Simulation summary

## GaAlPSb in P222_1, No. 17
PET-OMAD-S (machine-learned potential) results
energy relative to the Pmm2 order: -0.446 meV/atom

## InGaAl2N4 in Aem2, No. 39
PBE+D3(BJ) results
remark: doubtful: it includes the strain energy of another functional's geometry
energy relative to the Pmm2 order: -0.527 meV/atom